With OFR2, we obtain for tetragonal Zr10AlSnSb4 (I422, No. 97) an electronic DOS in a window of about ±0.4 eV centered on the Fermi energy of 0.737 states/eV per atom.
Calculations on a neutral Y vacancy in tetragonal YAuBi2 (P4/mmm, No. 123) (cell size N_atoms = 32) with vdW-DF-cx yield an electronic DOS in a window of about ±0.4 eV centered on the Fermi energy of 0.498 states/eV per atom.
With MS1, we obtain for monoclinic In4S3Se2Te (Cm, No. 8) an electronic DOS in a window of about ±0.4 eV centered on the Fermi energy of 0.063 states/eV per atom.
With DFT (PBEsol), we obtain for Fe3Co4 (R3m) an electronic DOS in a window of about ±0.4 eV centered on the Fermi energy of 1.071 states/eV per atom, a spin polarization near E_F of -62.39 % and a largest atomic spin magnetic moment of 2.598 μ_B.
Calculations on Ag on the Cu site (site 2 of 3) in monoclinic SrCa2Cu9 (C2/m, No. 12) (on 1 of 27 sublattice sites) with r2SCAN meta-GGA yield an electronic DOS in a window of about ±0.4 eV centered on the Fermi energy of 0.413 states/eV per atom.
With DFT-LDA, we obtain for neutral H in an interstitial position in 1T-CrTe2 (cell size N_atoms = 27) an electronic DOS in a window of about ±0.4 eV centered on the Fermi energy of 0.503 states/eV per atom, a spin polarization near E_F of 47.06 % and a largest atomic spin magnetic moment of 3.085 μ_B.
With rVV10, we obtain for trigonal Hf4S3Se4Te (P3m1, No. 156) an electronic DOS in a window of about ±0.4 eV centered on the Fermi energy of 0.213 states/eV per atom, a G_VRH of 22.52 GPa, an E_VRH of 55.86 GPa, a C11 of 111.7 GPa, a C12 of 23.07 GPa and a C13 of 11.95 GPa.
Calculations on Pt on the Rh site in tetragonal ScMnRh2 (P4/mmm, No. 123) (on 1 of 16 sublattice sites) with r²SCAN+rVV10 yield an electronic DOS in a window of about ±0.4 eV centered on the Fermi energy of 0.399 states/eV per atom, a spin polarization near E_F of 30.37 %, a total magnetization of the cell of 35.75 μ_B and a largest atomic spin magnetic moment of 4.030 μ_B.
Calculations on monoclinic ZrPS (C2/m, No. 12) with rMS-RPBEl yield an electronic DOS in a window of about ±0.4 eV centered on the Fermi energy of 0.173 states/eV per atom.
With DFT (PBEsol), we obtain for a neutral Au antisite on the In site (next to 1 Ag, 1 Au, 3 In and 4 Ni) in monoclinic Ni4AuAgIn6 (P2/m, No. 10) (cell size N_atoms = 36) an electronic DOS in a window of about ±0.4 eV centered on the Fermi energy of 0.486 states/eV per atom.
With r²SCAN+SOC, we obtain for Sc2WBiO8 (Cmmm) an electronic DOS in a window of about ±0.4 eV centered on the Fermi energy of 0.111 states/eV per atom.
With HSE06 hybrid DFT, we obtain for As on the Si site in cubic SrIrSi (P213, No. 198) (on 1 of 8 sublattice sites) an electronic DOS in a window of about ±0.4 eV centered on the Fermi energy of 0.472 states/eV per atom.
Calculations on Hf on the Ti site in trigonal TiRhZn (P-3m1, No. 164) (on 1 of 12 sublattice sites) with DFT-LDA yield an electronic DOS in a window of about ±0.4 eV centered on the Fermi energy of 0.586 states/eV per atom.
Calculations on triclinic Fe4Rh4Ni5 (P-1, No. 2) with DFT (PBEsol) yield an electronic DOS in a window of about ±0.4 eV centered on the Fermi energy of 1.157 states/eV per atom, a spin polarization near E_F of -15.21 % and a largest atomic spin magnetic moment of 2.788 μ_B.
Calculations on Fe on the Co site in tetragonal W2IrCo (P4/mmm, No. 123) (on 1 of 8 sublattice sites) with HSEsol yield an electronic DOS in a window of about ±0.4 eV centered on the Fermi energy of 0.374 states/eV per atom.
With HSE06 hybrid DFT, we obtain for YSc3Cu4 (P4/mmm) an electronic DOS in a window of about ±0.4 eV centered on the Fermi energy of 0.549 states/eV per atom.
With HSE06 hybrid DFT, we obtain for a neutral In vacancy (5-fold site) in Sr3In8Sn3 (C2/m) (28-atom cell) an electronic DOS in a window of about ±0.4 eV centered on the Fermi energy of 0.366 states/eV per atom.
With r²SCAN+D3(BJ), we obtain for a neutral V vacancy (7-fold site) in V2Se3 (C2/m) (30-atom cell) (remark: doubtful) an electronic DOS in a window of about ±0.4 eV centered on the Fermi energy of 0.381 states/eV per atom, a spin polarization near E_F of -8.22 %, a total magnetization of the cell of 4.804 μ_B and a largest atomic spin magnetic moment of 1.421 μ_B.
Calculations on Rb2WClI4Br (I4mm) with optB88-vdW yield an electronic DOS in a window of about ±0.4 eV centered on the Fermi energy of 0.814 states/eV per atom.
Calculations on Pd substituting for Al in B2 RuAl (Pm-3m) (1 in 16) with r²SCAN+SOC yield an electronic DOS in a window of about ±0.4 eV centered on the Fermi energy of 0.762 states/eV per atom.
Calculations on Mg5In (Amm2) with r2SCAN meta-GGA yield an electronic DOS in a window of about ±0.4 eV centered on the Fermi energy of 0.372 states/eV per atom.
With HSE06 hybrid DFT, we obtain for Ta on the Nb site in trigonal NbVInC (P-3m1, No. 164) (on 1 of 8 sublattice sites) an electronic DOS in a window of about ±0.4 eV centered on the Fermi energy of 0.404 states/eV per atom.
Calculations on Sb on the Ta site (site 1 of 3) in 4Ha-TaSe2 (on 1 of 12 sublattice sites) with r²SCAN+D3(BJ) yield an electronic DOS in a window of about ±0.4 eV centered on the Fermi energy of 0.589 states/eV per atom.
Calculations on tetragonal CoGa5 (I4/mcm, No. 140) with r2SCAN meta-GGA yield an electronic DOS in a window of about ±0.4 eV centered on the Fermi energy of 0.324 states/eV per atom.
Calculations on tetragonal HfSb2 (P4/nmm, No. 129) with HSE06 hybrid DFT yield an electronic DOS in a window of about ±0.4 eV centered on the Fermi energy of 0.285 states/eV per atom.
Calculations on Zr2TiAu (P4/mmm) with r2SCAN meta-GGA yield an electronic DOS in a window of about ±0.4 eV centered on the Fermi energy of 0.852 states/eV per atom.
Calculations on a neutral P antisite on the Ga site (next to 1 N) in rhombohedral Ga2Al2N3P (R3m, No. 160) (cell size N_atoms = 32) with DFT-LDA yield an electronic DOS in a window of about ±0.4 eV centered on the Fermi energy of 0.051 states/eV per atom.
With N12, we obtain for a neutral Nb interstitial in NiNb2S6 (C2/m) (27-atom cell) an electronic DOS in a window of about ±0.4 eV centered on the Fermi energy of 0.328 states/eV per atom.
With DFT-LDA, we obtain for trigonal BaCaZn2Ga2 (P-3m1, No. 164) an electronic DOS in a window of about ±0.4 eV centered on the Fermi energy of 0.518 states/eV per atom.
With DFT (PBEsol), we obtain for a neutral Pd antisite on the Cu site in triclinic Pt8PdCu2 (P-1, No. 2) (cell size N_atoms = 33) an electronic DOS in a window of about ±0.4 eV centered on the Fermi energy of 1.213 states/eV per atom.
With DFT (PBEsol), we obtain for a neutral Ir vacancy in hexagonal Ta2IrGa3 (P63/mmc, No. 194) (cell size N_atoms = 36) (remark: doubtful: the average over energy may be far from the value at the Fermi level itself, and can even change the other way) an electronic DOS in a window of about ±0.4 eV centered on the Fermi energy of 0.497 states/eV per atom.
Calculations on a neutral Pt vacancy in triclinic Pt4Pd5Ge4 (P-1, No. 2) (cell size N_atoms = 26) with DFT (PBEsol) yield an electronic DOS in a window of about ±0.4 eV centered on the Fermi energy of 0.354 states/eV per atom.